Simulation summary

Q³ α-cristobalite SiO2(101) surface (4.9 SiOH nm⁻²), band of the Si-O stretch of O bonded to Hf and Si (mixed with the Hf-O stretch of O bonded to Hf and Si; one mode per cell) at the reacting site before the step Hf-O-H* + HfCl4 → Hf-O-HfCl3* + HCl (earlier: HfCl4 binds at O-H and loses Cl as HCl, then H2O replaces the grafted group's Cl with OH, releasing HCl (three times)), in-plane cell area of 1.6 nm² by r2SCAN+rVV10 (remark: not checked against measurements) -> IR intensity per cell with the field normal to the surface 440 km/mol